Simulation summary

a-InGaZnO4 at a low density of 4.75 g/cm³, Ga atom (neighbours O at 1.81, 1.85 and 1.87 Å; H at 1.60 Å; nearest metal Zn at 2.84 Å; 1.6 Å from the defect) at an O vacancy holding one H (charge -1; as H on metal; the missing O was bonded to 2 In and 1 Ga; nearest metals Ga at 1.8 Å, In at 2.2 Å, Zn at 2.7 Å, Ga at 3.0 Å and In at 3.2 Å)
functional: DFT (r2SCAN)
remark: not checked against measurements; a learned potential made the glass; it may ionize in a larger cell; metals trap two of the electrons, and in HSE06 such forms are almost never as stable as charge +1; without the cell's charged background, about 0.2 eV higher per unit of positive charge; with the core hole its sign may differ
initial-state Ga 1s binding-energy shift (relative to its element's mean in the defect-free film): 0.21 eV
initial-state Ga 1s binding-energy shift (relative to the same atom without the defect): 0.24 eV

Al(CH3) adsorbed on Rh(111)
functional: rev-vdW-DF2
remark: this method missed its lab check
formation energy (against Al(s), CH4(g) and H2(g)): -1.35 eV

loss of one H atom from adsorbed CH2CHCH2 to the surface, forming CH2CCH2* and H*, on Al-terminated CuAl2(001) (θ phase)
functional: r²SCAN+rVV10//rev-vdW-DF2
remark: not checked against measurements
reaction energy (each species adsorbed separately): 0.40 eV

gas-phase reaction Hf(CH3O)(MeCp)2(CH3) + Si(NH2)4 → Hf(NHSi(NH2)3)(MeCp)2(CH3) + CH3OH, second reactant: a molecular model of an amino group; surface modeled: silicon nitride
functional: ωB97X-D3(BJ)
Hf-O distance (reacting bond in the first reactant): 1.95 Å
Hf-O Mayer bond order (reacting bond in the first reactant): 1.03
Hirshfeld charge on the Hf in the first reactant: 0.56 e
H-N distance (reacting bond in the second reactant): 1.01 Å
H-N Mayer bond order (reacting bond in the second reactant): 0.95